Calculated properties

Tl2CdSiSe4 [I-42m] | r2SCAN+rVV10 | lowest optical vibration at Γ: 27 cm⁻¹ | highest vibration at Γ, with the longitudinal shift: 417 cm⁻¹
I-Cu2WS4 [I-42m] | r2SCAN+rVV10 | lowest optical vibration at Γ: 98 cm⁻¹ | highest vibration at Γ, with the longitudinal shift: 462 cm⁻¹
BiSBr [No. 12] | r2SCAN+rVV10 | lowest optical vibration at Γ: 42 cm⁻¹ | highest vibration at Γ, with the longitudinal shift: 305 cm⁻¹ | mean frequency of the polar vibrations: 57 cm⁻¹
LiGaCl₄ [No. 82] | r2SCAN+rVV10 | lowest optical vibration at Γ: 70 cm⁻¹ | highest vibration at Γ, with the longitudinal shift: 410 cm⁻¹ | mean frequency of the polar vibrations: 150 cm⁻¹
CdSiP₂ [No. 33] | r2SCAN+rVV10 | lowest optical vibration at Γ: 58 cm⁻¹ | highest vibration at Γ, with the longitudinal shift: 521 cm⁻¹
CsCuO [No. 63] | r2SCAN+rVV10 | lowest optical vibration at Γ: 44 cm⁻¹ | highest vibration at Γ, with the longitudinal shift: 657 cm⁻¹ | lowest polar vibration: 44 cm⁻¹ | static birefringence: 1.44
ThIr2 [Fd-3m] | r²SCAN | lowest optical vibration at Γ: -36 cm⁻¹ | highest vibration at Γ, without the longitudinal shift: 205 cm⁻¹
GePSeS₂ [No. 14] | r2SCAN+D4 | lowest optical vibration at Γ: 48 cm⁻¹ | highest vibration at Γ, with the longitudinal shift: 587 cm⁻¹ | least principal static permittivity: 8.61